Calculated properties

When a Si DB (N_3 back-bonds) with added F, Si3N4 on polar GaN, near-interface (1.0 Å into the amorphous Si3N4 from interface 2, the N face, (000-1), of GaN against Si3N4) is calculated with HISS (remark: one site in one model; shallow levels aren't counted; a lower structure may be missing; the carrier is trapped on other atoms nearby), the stable charge state at the VBM of GaN is 2 e and the stable charge state at the CBM of GaN is 0.00 e.
We ran TASK on an O vacancy with added F near the interface of SiO2 on the polar faces of GaN (1.2 Å into the amorphous SiO2 from interface 1, the Ga face, (0001), of GaN against SiO2) (remark: one site in one model; shallow levels aren't counted; includes a wider rearrangement of the stack) and found that its stable charge state at the VBM of GaN is 1 e and its stable charge state at the CBM of GaN is -1 e.